Computed values

Formula & Case & Theory & Remark & Result \\
\hline
reaction AlCpCl2* → AlCl2* + (Cp)* on Al-terminated D023-ZrAl3(110) & - & harmonic transition-state theory on RPBE//rev-vdW-DF2 & - & log10 k_fwd (s⁻¹) at 200 °C 9.9; log10 k_fwd (s⁻¹) at 300 °C 10.4; log10 k_fwd (s⁻¹) at 400 °C 10.8; log10 kb (s⁻¹ per site, unit coverages) at 300 °C 8.9; common logarithm of the reaction probability per molecule striking the surface from the gas at 300 °C 0.0 \\
the reaction Mo(C6H6)2* → Mo(cyclo[CCHCHCHCHCH])(C6H6)* + H* on Mo(321) precovered with 6.6 CO per nm² & 1.67 nm² cell & harmonic transition-state theory on r2SCAN+rVV10//rev-vdW-DF2 & the same calculation in rev-vdW-DF2 missed its lab check on clean surfaces' barriers; a bond is so stretched that an adsorbate may be little more than its pieces; may be too fast, as any rise to the separated fragments isn't counted & log10 k_fwd (s⁻¹) at 200 °C 5.9; log10 k_fwd (s⁻¹) at 300 °C 7.3; log10 k_fwd (s⁻¹) at 400 °C 8.2 \\
adsorbed AlH2 → adsorbed AlH + adsorbed H on η2-CuAl(001) with Al/Cu termination, lattice axes labelled so that b < c < a & - & harmonic transition-state theory on rev-vdW-DF2 & this method missed its lab check on barriers & log10 k_fwd (s⁻¹) at 200 °C 8.0; log10 k_fwd (s⁻¹) at 300 °C 8.9; log10 k_fwd (s⁻¹) at 400 °C 9.6; log10 kb (s⁻¹ per site, unit coverages) at 300 °C 9.0 \\
reaction Co(tmeda)* + O* → Co(CH3N(CH3)CH2CHN(CH3)CH3)* + OH* on Co(0001) & tmeda: tetramethylethylenediamine & harmonic transition-state theory on RPBE//rev-vdW-DF2 & - & log10 of the forward rate constant in s⁻¹ at 200 °C, per site at unit coverages -6.4; log10 of the forward rate constant in s⁻¹ at 300 °C, per site at unit coverages -3.1; log10 of the forward rate constant in s⁻¹ at 400 °C, per site at unit coverages -0.7; log10 kb (s⁻¹ per site, unit coverages) at 300 °C 8.2 \\
CNH* scission to CN* + H* on Si-terminated IrSi (011) (axis convention b < a < c) precovered by 15.3 Si nm⁻² & surface cell area 1.57 nm² & harmonic transition-state theory on optB88-vdW//rev-vdW-DF2 & the same calculation in rev-vdW-DF2 missed its lab check on clean surfaces' barriers; the surface itself rearranges; an adsorbed state may be short-lived; the barrier may be far too high, as the path may not begin at the reactant's lowest pose; the layer is metastable & log10 k_fwd (s⁻¹) at 200 °C 4.0; log10 k_fwd (s⁻¹) at 300 °C 5.8; log10 k_fwd (s⁻¹) at 400 °C 7.1 \\
CH3CH2OH(ads) → CH2CH2OH(ads) + H(ads) on Ru(0001) at a CH3 precoverage of 5.9 nm⁻² & surface cell area 1.02 nm² & harmonic transition-state theory on rev-vdW-DF2 & this method missed its lab check on clean surfaces' barriers & log10 k_fwd (s⁻¹) at 200 °C 4.7; log10 k_fwd (s⁻¹) at 300 °C 5.9; log10 k_fwd (s⁻¹) at 400 °C 6.8; log10 kb (s⁻¹ per site, unit coverages) at 300 °C 4.9; log10(sr) at 300 °C, with sr the reactive sticking coefficient without blocking by the layer -6.9 \\
the reaction Rh(Me-amd)(CO)2* → Rh(CO)2* + Me-amd* on Rh(111) precovered with 10.2 O per nm² & 1.57 nm² cell, Me-amd: N,N'-dimethylacetamidinate & harmonic transition-state theory on optB88-vdW//rev-vdW-DF2 & the same calculation in rev-vdW-DF2 missed its lab check on clean surfaces' barriers; DFT didn't follow the whole path; may be too fast, as any rise to the separated fragments isn't counted & log10 k_fwd (s⁻¹) at 200 °C 1.8; log10 k_fwd (s⁻¹) at 300 °C 3.7; log10 k_fwd (s⁻¹) at 400 °C 5.1; log10(sr) at 300 °C, with sr the reactive sticking coefficient without blocking by the layer -0.7 \\
reaction Ni(dmap)2* → Ni(dmap)* + dmap* on Al/Ni-terminated NiAl(110) precovered with 21.9 Ni per nm² & 1.64 nm² cell, dmap: 1-dimethylamino-2-propoxide & harmonic transition-state theory on r2SCAN+rVV10//rev-vdW-DF2 & the same calculation in rev-vdW-DF2 missed its lab check on clean surfaces' barriers; may include the slab's own magnetism; the program warned about an electronic state; DFT didn't follow the whole path; may be too fast, as any rise to the separated fragments isn't counted & log10 k_fwd (s⁻¹) at 200 °C 6.3; log10 k_fwd (s⁻¹) at 300 °C 7.5; log10 k_fwd (s⁻¹) at 400 °C 8.3; common logarithm of the reaction probability per molecule striking the surface from the gas at 300 °C 0.0 \\
CHCCCHCCHO* → CHCCCHCCO* + H* on Ir(100) & - & harmonic transition-state theory on optB88-vdW//rev-vdW-DF2 & the same calculation in rev-vdW-DF2 missed its lab check on barriers & log10 k_fwd (s⁻¹) at 200 °C 7.9; log10 k_fwd (s⁻¹) at 300 °C 9.0; log10 k_fwd (s⁻¹) at 400 °C 9.7; log10 kb (s⁻¹ per site, unit coverages) at 300 °C 6.4 \\
adsorbed SiClCH3 splitting into adsorbed CH3 and SiCl on the C54-TiSi2(131) slab (Si/Ti-terminated, axes a < b < c) & - & harmonic transition-state theory on rev-vdW-DF2 & this method missed its lab check on barriers & log10 k_fwd (s⁻¹) at 200 °C -1.5; log10 k_fwd (s⁻¹) at 300 °C 0.9; log10 k_fwd (s⁻¹) at 400 °C 2.6; log10 kb (s⁻¹ per site, unit coverages) at 300 °C 2.6 \\
reaction Sc(CH3NCH2)(N(CH3)2)2* → Sc(N(CH3)2)2* + CH3NCH2* on Sc/Si-terminated ScSi(010) (axes c < a < b) & - & harmonic transition-state theory on RPBE//rev-vdW-DF2 & further bonds break past the saddle & log10 k_fwd (s⁻¹) at 200 °C -2.3; log10 k_fwd (s⁻¹) at 300 °C 0.6; log10 k_fwd (s⁻¹) at 400 °C 2.6; log10 kb (s⁻¹ per site, unit coverages) at 300 °C 11.5 \\
surface reaction Rh(CH2CHCH2)(CO)2(ads) → Rh(CH2CHCH2)(CO)(ads) + CO(ads) on Al/Rh-terminated RhAl(110) with preadsorbed Rh at a coverage of 15.8 nm⁻² & surface cell area 1.01 nm² & harmonic transition-state theory on optB88-vdW//rev-vdW-DF2 & the same calculation in rev-vdW-DF2 missed its lab check on clean surfaces' barriers; it may split as it lands; may be too fast, as any rise to the separated fragments isn't counted & log10 k_fwd (s⁻¹) at 200 °C 12.1; log10 k_fwd (s⁻¹) at 300 °C 12.4; log10 k_fwd (s⁻¹) at 400 °C 12.5 \\
reaction HfCp(NH)Cl* → Hf(HCl)CpN* on Hf/N-terminated HfN(100) & - & harmonic transition-state theory on RPBE//rev-vdW-DF2 & probably too high; no saddle, and the path may rise further; a reactant or product has no intact minimum & log10 k_fwd (s⁻¹) at 200 °C -24.5; log10 k_fwd (s⁻¹) at 300 °C -17.8; log10 k_fwd (s⁻¹) at 400 °C -13.0 \\
dissociation of adsorbed SiH3Cl into adsorbed SiH2Cl and adsorbed H on the Si-terminated (011) surface of MnP-type RhSi (b < a < c setting) precovered with 15.2 F per nm² & surface cell area 1.58 nm² & harmonic transition-state theory on rev-vdW-DF2 & this method missed its lab check on clean surfaces' barriers; the surface itself rearranges; the layer rearranges into a lower form than its reference; an adsorbed state may be short-lived; the layer has a lower arrangement that the search missed; counts from the reactant's rearranged layer; the top may be too high, as its layer is in a higher form than the reactant's; may include a further rebuilding of the surface; the layer is metastable; a lower path, on which other bonds change too, may exist; only an estimate, as no saddle converged; may be too fast, as any rise to the separated fragments isn't counted; a reactant or product has no intact minimum & log10 k_fwd (s⁻¹) at 200 °C -9.7; log10 k_fwd (s⁻¹) at 300 °C -6.2; log10 k_fwd (s⁻¹) at 400 °C -3.8 \\
the reaction Co(acac)* + H* → Co* + Hacac* on Co/Si-terminated CoSi2(110) & Hacac: acetylacetone (enol), acac: acetylacetonate & harmonic transition-state theory on rev-vdW-DF2 & this method missed its lab check on barriers; the saddle is only one stage's, and another may be higher; DFT didn't follow the whole path & log10 of the forward rate constant in s⁻¹ at 200 °C, per site at unit coverages -1.1; log10 of the forward rate constant in s⁻¹ at 300 °C, per site at unit coverages 1.4; log10 of the forward rate constant in s⁻¹ at 400 °C, per site at unit coverages 3.2; log10 kb (s⁻¹ per site, unit coverages) at 300 °C 0.3 \\
reaction Ni(dmap)2* → Ni(CH3N(CH3)CHCH(CH3)O)(dmap)* + H* on Ni/Si-terminated NiSi(111) precovered with 5.2 Cl per nm² & 1.54 nm² cell, dmap: 1-dimethylamino-2-propoxide & harmonic transition-state theory on rev-vdW-DF2 & this method missed its lab check on clean surfaces' barriers; the layer rearranges into a higher form than its reference, and a lower one may exist; the search may have missed a lower arrangement of the layer; may be too fast, as any rise to the separated fragments isn't counted & log10 k_fwd (s⁻¹) at 200 °C 1.9; log10 k_fwd (s⁻¹) at 300 °C 3.8; log10 k_fwd (s⁻¹) at 400 °C 5.2; log10(sr) at 300 °C, with sr the reactive sticking coefficient without blocking by the layer 0.0 \\
reaction MoCl4* + H* → MoCl3* + HCl* on Si-terminated Mo3Si(110) precovered with 14.8 H per nm² & surface cell area 1.35 nm² & harmonic transition-state theory on RPBE//rev-vdW-DF2 & an adsorbed state may be short-lived; the layer rearranges into a higher form than its reference, and a lower one may exist; the barrier may be too low, as DFT didn't follow the whole path; only an estimate, as no saddle converged; may be too fast, as any rise to the separated fragments isn't counted & log10 of the forward rate constant in s⁻¹ at 200 °C, per site at unit coverages -11.3; log10 of the forward rate constant in s⁻¹ at 300 °C, per site at unit coverages -7.0; log10 of the forward rate constant in s⁻¹ at 400 °C, per site at unit coverages -4.0 \\
the reaction SiH2Cl2* → SiHCl2* + H* on Si-terminated NbSi2(10-12) precovered with 9.1 Cl per nm² & 1.53 nm² cell & harmonic transition-state theory on rev-vdW-DF2 & this method missed its lab check on clean surfaces' barriers; the surface itself rearranges; the layer rearranges into a lower form than its reference; an adsorbed state may be short-lived; it may split as it lands; the layer has a lower arrangement that the search missed; counts from the reactant's rearranged layer; the top may be too high, as its layer is in a higher form than the reactant's; the search may have missed a lower arrangement of the layer; may include a further rebuilding of the surface; the barrier may be far too high, as the top wasn't joined to the reactant; no saddle, as the path falls straight to the products & log10 k_fwd (s⁻¹) at 200 °C -3.2; log10 k_fwd (s⁻¹) at 300 °C -0.8; log10 k_fwd (s⁻¹) at 400 °C 0.8 \\
reaction SiH3Cl* → SiH2Cl* + H* on Si-terminated tetragonal MoSi2(112) precovered with 3.6 (Cp) per nm² & surface cell area 1.65 nm² & harmonic transition-state theory on rev-vdW-DF2 & this method missed its lab check on clean surfaces' barriers; the layer rearranges into a higher form than its reference, and a lower one may exist; the search may have missed a lower arrangement of the layer & log10 k_fwd (s⁻¹) at 200 °C 3.0; log10 k_fwd (s⁻¹) at 300 °C 4.5; log10 k_fwd (s⁻¹) at 400 °C 5.6; log10 kb (s⁻¹ per site, unit coverages) at 300 °C 5.6; log10(sr) at 300 °C, with sr the reactive sticking coefficient without blocking by the layer -8.9 \\
ligand detachment on Al-terminated Ni2Al3(10-11) (Al(CH3CH(CH2)CH3) → Al + CH3CH(CH2)CH3, all species adsorbed) & - & harmonic transition-state theory on RPBE//rev-vdW-DF2 & - & log10 k_fwd (s⁻¹) at 200 °C 2.2; log10 k_fwd (s⁻¹) at 300 °C 4.1; log10 k_fwd (s⁻¹) at 400 °C 5.4; log10 kb (s⁻¹ per site, unit coverages) at 300 °C 3.0 \\
bond scission in CH2CHCHN(CH2)CH2* to give CH2NCH2* and CH2CHCH* on Si-terminated NiSi2(111) with a pre-existing O adlayer of 7.8 atoms per nm² & surface cell area 1.15 nm² & harmonic transition-state theory on optB88-vdW//rev-vdW-DF2 & the same calculation in rev-vdW-DF2 missed its lab check on clean surfaces' barriers; the surface itself rearranges; the layer rearranges into a lower form than its reference; an adsorbed state may be short-lived; the layer has a lower arrangement that the search missed; counts from the reactant's rearranged layer; the search may have missed a lower arrangement of the layer; may include a further rebuilding of the surface & log10 k_fwd (s⁻¹) at 200 °C -2.0; log10 k_fwd (s⁻¹) at 300 °C 0.7; log10 k_fwd (s⁻¹) at 400 °C 2.6 \\
reaction Ti(CH3)Cl3* → Ti(CH3)Cl2* + Cl* on Al-terminated γ-TiAl(110) precovered with 6.6 C2H5 per nm² & surface cell area 1.37 nm² & harmonic transition-state theory on r2SCAN+rVV10//rev-vdW-DF2 & the same calculation in rev-vdW-DF2 missed its lab check on clean surfaces' barriers; the surface itself rearranges; an adsorbed state may be short-lived; the barrier may be far too high, as the path may not begin at the reactant's lowest pose; the layer rearranges into a higher form than its reference, and a lower one may exist; may include a further rebuilding of the surface; the barrier may be far too high, as the top wasn't joined to the reactant; no saddle, as the path falls straight to the products; the slab's lower magnetic state isn't used; may be too fast, as any rise to the separated fragments isn't counted & log10 k_fwd (s⁻¹) at 200 °C -7.4; log10 k_fwd (s⁻¹) at 300 °C -4.6; log10 k_fwd (s⁻¹) at 400 °C -2.6 \\
the reaction Al(CH3)3I* → Al(CH3)2I* + CH3* on Al/Cu-terminated θ-CuAl2(101) & - & harmonic transition-state theory on rev-vdW-DF2 & this method missed its lab check on barriers & log10 k_fwd (s⁻¹) at 200 °C 5.2; log10 k_fwd (s⁻¹) at 300 °C 6.5; log10 k_fwd (s⁻¹) at 400 °C 7.5 \\